| crystal | method | electronic DOS in a window of about ±0.2 eV centered on the Fermi energy [states/eV per atom] | avg. Fermi velocity vF [10⁵ m/s] |
|---|---|---|---|
| cubic ZrPt3 | r2SCAN-L | 0.201 | 3.420 |